First-principles data

compound  space group  case  method  remark  result
Si(100)-(2×1):F with one F per dimer atom  -  etch step (*Si)2SnF2 + HF(g) → (*Si)SnF3 + *SiH (HF breaking the Sn-Si back bond; once the site has reacted with 1 F2; Sn in place of the reacting Si atom), A_cell = 1.18 nm²  HSE06-D3(BJ)//r²SCAN+rVV10 with a CCSD(T) cluster correction  r2SCAN+rVV10 missed its lab check on barriers  activation energy Ea with respect to the adsorbed reactant state 1.88 eV; barrier height relative to the separated reactants 1.55 eV; activation energy of the reverse reaction 1.55 eV
gas-phase reaction Si(CH3)3(OCH3) + Si(OH)(NH2)3 → Si(CH3)3(OSi(NH2)3) + CH3OH  -  second reactant: a molecular model of a silanol on nitride; surface modeled: silicon nitride  ωB97M-V//ωB97X-D3(BJ)  not checked against measurements  activation enthalpy at 298 K relative to the separated reactants on the singlet surface 104.0 kJ/mol
amorphous Si3N4 with surface densities of 4.3 NH2 and 4.3 NH per nm²  -  (1,3-cyclohexadiene)(p-cymene)ruthenium adsorbed on a full inhibitor layer of acetic acid (bound by AcOH + NH2* → C2H3O2* + NH3; 4.3 per nm²), in-plane cell area 1.16 nm², pressure of the gas 10 Pa  transition-state theory on optB88-vdW//r²SCAN+rVV10  not checked against measurements; one patch of a glass that a learned potential made; the slab has a lower form; with estimated vibrations  log10 of the equilibrium site occupancy (fraction of sites) by the intact molecule at 250 °C, neglecting reactions -4.1
wurtzite AlN  -  point defect Ni_Al, spin magnetic moments of 2 and 1 μB in charge states -1 and -2, respectively  hybrid DFT (HSE06)  -  ε(−/2−) − Ev 4.77 eV; Ec − ε(−/2−) 0.83 eV
C  Fd-3m  Si on C's site, in its lowest form at each charge  DFT (r2SCAN)  -  diagonal component of the isotropic elastic dipole tensor, P11 = P22 = P33 (charge state 0, positive for lattice expansion) 25.4 eV
proton bound to O at the 180° domain wall on (100) in tetragonal PbTiO3  -  a and b locked to those of SrTiO3, defect with q = +1 at (0.5, 0, 0.5) (non-polar parent cell, fractional), A_wall = 65 Å² per defect  r²SCAN on r²SCAN+rVV10 geometries  not checked against measurements; uncorrected for its images' field, which can attract the wall  binding energy of the defect to the domain wall, positive for attraction 0.240 eV; absolute domain-to-domain energy difference of the defect 0.001 eV
a-In-Zn-O (cation ratio In:Zn = 1:1)  -  O atom (bonded to 3 In and 1 Zn; 3.02 Å from the defect) at interstitial H (charge -1; as a hydroxyl; nearest metals In at 2.6 Å, In at 2.7 Å, In at 2.7 Å, Zn at 2.9 Å and Zn at 3.1 Å)  DFT (r2SCAN)  not checked against measurements; a learned potential made the glass; metals trap two of the electrons, and in HSE06 such forms are almost never as stable as charge +1; includes a lasting rearrangement of the glass; without the cell's charged background, about 0.2 eV higher per unit of positive charge; with the core hole its sign may differ  initial-state contribution to the O 1s binding energy shift from the average over O atoms in the defect-free film 0.58 eV; defect-induced initial-state shift in the O 1s binding energy of the same atom -0.01 eV
the reaction CH3C(O)CHO* → CH3C(O)CO* + H* on Cu(111)  -  -  harmonic transition-state theory on optB88-vdW//rev-vdW-DF2  the same calculation in rev-vdW-DF2 missed its lab check on barriers  log10(kf/s⁻¹) at 200 °C 3.5; log10(kf/s⁻¹) at 300 °C 5.4; log10(kf/s⁻¹) at 400 °C 6.7; log10 of the site-normalized backward rate constant in s⁻¹ at unit coverages, 300 °C 8.6; log10 of the reaction probability per gas-surface collision at 300 °C -3.5
amorphous In-Ga-Zn-O (In:Ga:Zn = 1:3:2)  -  In atom (with a share of the trapped electrons; neighbours O at 2.05, 2.23, 2.37 and 2.63 Å; nearest metal In at 2.90 Å; 1.44 Å from the defect) at an O vacancy holding one H (charge -1; as H on metal; the missing O was bonded to 2 In and 1 Ga; nearest metals In at 1.4 Å, In at 1.8 Å, Ga at 2.3 Å, Zn at 3.4 Å and Zn at 3.4 Å)  DFT (r2SCAN)  not checked against measurements; a learned potential made the glass; metals trap two of the electrons, and in HSE06 such forms are almost never as stable as charge +1; without the cell's charged background, about 0.2 eV higher per unit of positive charge; with the core hole its sign may differ  initial-state contribution to the In 1s binding energy shift from the average over In atoms in the defect-free film 0.23 eV; defect-induced initial-state shift in the In 1s binding energy of the same atom 0.31 eV
fluorinated monoclinic HfO2(001), with 7.6 bridging F per nm²  -  recoil ejection of O from the surface, kick along the outward normal to the O atom, which has 2 O-Hf bonds to the surface and lies 0.21 Å below the highest atom, 1.06 nm² cell at 0 K, one trajectory after a recoil of 10.74 eV  r²SCAN molecular dynamics  -  height of the O atom above its initial position at 65.53 fs 3.56 Å
(001) surface of CuAl2 (θ) with one N atom per periodic cell adsorbed on its terminating Al plane  -  144 Å² surface supercell  r²SCAN + Boltzmann transport  this method missed its lab check on pure metals  1 - p (0 for a specular surface) 0.347; (ρ_film − ρ0)·t/2 for a thick film with two identical surfaces 6.90 μΩ cm nm; non-specular (diffuse) scattering cross section per defect 23.4 Å²; Δ(ρt)/nd with nd in nm⁻² (clean surface as reference) 4.66 μΩ cm nm
amorphous InGaZnO4 of low density (5.53 g/cm³)  -  O atom (bonded to 1 In, 1 Ga and 2 Zn; 2.87 Å from the defect) at an O vacancy holding one H (charge +1; as H on metal; the missing O was bonded to 2 In and 1 Ga; nearest metals Ga at 2.0 Å, In at 2.1 Å, In at 2.7 Å, Ga at 3.0 Å and Zn at 3.3 Å)  DFT (r2SCAN)  such values missed their lab check; a learned potential made the glass; the sign means little, as η is near 1  NQCC C_Q for ¹⁷O 3.05 MHz; electric field gradient asymmetry parameter 0.91